Formula, Space group, Case, Functional, Remark, CBM depth below vacuum [eV], experiment
ferroelectric LiTaO3, R3c, "(11-20) surface, 7.8 Å film", hybrid DFT (HSE06), -, 3.50, -
MgGaScO4, "R3m, no. 160", "(11-20) face, 5.0 Å thick film", DFT-PBE, -, 2.69, -
Pb3C2Ge, P3m1, "(11-20) surface, 4.0 Å film", DFT-PBE, -, 4.14, -
zinc telluride (ZnTe), -, "(110) face, 6.4 Å thick film", PW91, -, 3.73, ZnTe (F-43m): electron affinity = 3.5 eV (approximate value)
SnGeSe2, "Pmc21, no. 26", "free-standing 2D crystal, 2-layer stack", DFT (LDA), doubtful, 3.61, -
Ga3Se2S, Cm, "sheet, 1 layer", HSE06@PBE, -, 3.44, -
ZnCdSe2, "P3m1, no. 156", "(11-20) face, 4.2 Å thick film", DFT-PBE, -, 3.64, -
MoWO4, "Cm, no. 8", "free-standing 2D crystal, 2-layer stack", r2SCAN+rVV10, -, 5.65, -